First-principles data

cyclo[CH(O)CH2CH2CHCHCH2CH2CH] adsorbed on Rh(100) by rev-vdW-DF2 => shortest O-Rh distance (adsorbate O, surface Rh) 2.06 Å, shortest C-Rh distance (adsorbate C, surface Rh) 2.14 Å, shortest H-Rh distance (adsorbate H, surface Rh) 1.75 Å, intramolecular O–C bond length of the adsorbed species 1.43 Å, largest C-C bond length inside the adsorbate 1.53 Å, longest C-H bond length in the adsorbate 1.21 Å